{"formula": "O solute occupying an interstice in the Σ9 (114)/[11̄0] symmetric tilt GB of bcc Mo", "case": "one O atom per 0.21 nm² of boundary, pulled along its normal at 0 K with the lateral lattice held, 36-site bicrystal 4.5 Å across at its narrowest with boundaries 14 Å apart, strain counted from the clean bicrystal's length, tension positive", "xc": "RPBE", "normal stress at 0% elongation [GPa]": -6.7, "normal stress at 3% elongation [GPa]": 4.1, "normal stress at 6% elongation [GPa]": 12.9, "normal stress at 9% elongation [GPa]": 16.2, "normal stress at 12% elongation [GPa]": 18.6, "normal stress at 13.5% elongation [GPa]": 19.9}
{"formula": "interstitially segregated P at the Σ3 (111)[11̄0] STGB in bcc W", "case": "one P atom per 0.17 nm² of boundary, pulled along its normal at 0 K with the lateral lattice held, 30-site bicrystal 4.5 Å across at its narrowest with boundaries 14 Å apart, strain counted from the clean bicrystal's length, tension positive", "xc": "GGA-PBEsol", "normal stress at 14.25% elongation [GPa]": 26.2, "normal stress at 15% elongation [GPa]": 20.6}
{"formula": "a perfect crystal of fcc Cu", "case": "pulled normal to (210) at 0 K with the lateral lattice held and no shear, in its smallest cell, which allows no slip, tension positive", "xc": "RPBE", "normal stress at 0% elongation [GPa]": 0.0, "normal stress at 3% elongation [GPa]": 4.4, "normal stress at 6% elongation [GPa]": 7.9, "normal stress at 9% elongation [GPa]": 10.8, "normal stress at 12% elongation [GPa]": 13.0, "normal stress at 15% elongation [GPa]": 14.5}